Simulation summary

We ran harmonic transition-state theory on optB88-vdW//rev-vdW-DF2 on the reaction CCCHCHCC* + O* → CCCHCCC* + OH* on Mo(321) (remark: the same calculation in rev-vdW-DF2 missed its lab check on barriers; a much lower path may exist) and found that its log10(kf/s⁻¹) at 200 °C, per site at unit coverages is -9.0, its log10(kf/s⁻¹) at 300 °C, per site at unit coverages is -5.2, its log10(kf/s⁻¹) at 400 °C, per site at unit coverages is -2.5 and its log10 of the backward rate constant in site⁻¹ s⁻¹ at 300 °C and unit coverages is 2.0. We ran harmonic transition-state theory on RPBE//rev-vdW-DF2 on the elementary step NH₃* + O* ⟶ NH₂* + OH* on O-precovered Ru(0001) at 5.9 O per nm² (supercell area of 1.02 nm²) and found that its log10(kf/s⁻¹) at 200 °C, per site at unit coverages is -0.1, its log10(kf/s⁻¹) at 300 °C, per site at unit coverages is 2.2, its log10(kf/s⁻¹) at 400 °C, per site at unit coverages is 3.8 and its log10 of the backward rate constant in site⁻¹ s⁻¹ at 300 °C and unit coverages is 9.3.